Calculated properties

| Compound | Case | Theory | Remark | Result |
|---|---|---|---|---|
| bare β-Si3N4(0001) | surface Si atom (bonded to 3 N, and to As of the adsorbate; 0.3 Å below the adsorbate-free surface's top heavy atom) beside reacted AsH3 (split into AsH (on N and Si), H (on Si) and H (on N)), coverage 0.67 per nm² | PBEsol ΔSCF on r2SCAN+rVV10 geometries | its lab check passed, but had no case like this; the surface is metastable, as it has a lower form; other products may be lower | core-level Si 2p3/2 binding energy (from the vacuum level of the adsorbate-free surface, calibrated to one measured line) 106.57 eV; core-level Si 2p3/2 binding-energy shift (relative to the substrate's own line) -0.15 eV |
| amorphous In-Ga-Zn oxide (In:Ga:Zn = 3:2:1) | O atom (bonded to 1 In, 1 Ga and 1 Zn at 1.84 to 2.06 Å), defect-free, quenched sample 8 | r²SCAN | such values missed their lab check; a learned potential made the glass | quadrupole coupling C_Q of ¹⁷O -3.13 MHz; field-gradient asymmetry η 0.68 |
| protonolysis reaction B(CH3)3(g) + CH3SH(g) → B(CH3)2(SCH3)(g) + CH4(g) | - | transition-state theory with Eckart tunneling on ωB97M-V//ωB97X-D3(BJ) | this method missed its lab check on rates | log10 of the reaction probability per collision (100 °C, high-pressure limit) -18.6; log10 of the reaction probability per collision (200 °C, high-pressure limit) -15.8; log10 of the reaction probability per collision (300 °C, high-pressure limit) -14.0; log10 of the reaction probability per collision (400 °C, high-pressure limit) -12.6 |
| reaction Ru(Me-amd)2(CO)2* → Ru(CH3NC(CH3)NCH2)(Me-amd)(CO)2* + H* on Ru(10-15) precovered with 11.8 H per nm² | 1.69 nm² cell, Me-amd: N,N'-dimethylacetamidinate | RPBE//rev-vdW-DF2 | any barrier to entering the layer is left out | energy of the transition state relative to the gas-phase reactant 1.02 eV |